DFT (r2SCAN) gives O₃ScY in Imma a lowest optical phonon at the zone centre (negative if imaginary) of -100.5 cm⁻¹, a mean electronic relative permittivity of 4.344 and a long-wavelength refractive index (mean over directions) of 2.084.

DFT (r2SCAN) predicts that CsGeRbS₄Th in P2/m has a lowest optical phonon at the zone centre (negative if imaginary) of -110.3 cm⁻¹.

DFT (PBEsol) gives Ca3Pb6BiSb2 in C2/m a lowest optical phonon at the zone centre (negative if imaginary) of 24.81 cm⁻¹.

DFT (PBEsol) gives NiSiY in P4/nmm a lowest optical phonon at the zone centre (negative if imaginary) of 115.2 cm⁻¹.

DFT (PBEsol) predicts that CsCl-type FH₄N (applied [110]–[001] shear of +1.5%) has a lowest optical phonon at the zone centre (negative if imaginary) of 232.4 cm⁻¹.

DFT (PBEsol) gives ordered LiMg₀.₅Zn₀.₅N in R3m a lowest optical phonon at the zone centre (negative if imaginary) of 199.6 cm⁻¹, a mean electronic relative permittivity of 5.928 and a long-wavelength refractive index (mean over directions) of 2.435.

DFT (r2SCAN) gives ZrRh2Li in P4/mmm (+2.4% shear strain between [110] and [001]) a lowest optical phonon at the zone centre (negative if imaginary) of 120.0 cm⁻¹.

MACE-MPA-0 (machine-learned potential) predicts that B19 PtTi has a lowest optical phonon at the zone centre (negative if imaginary) of 64.82 cm⁻¹.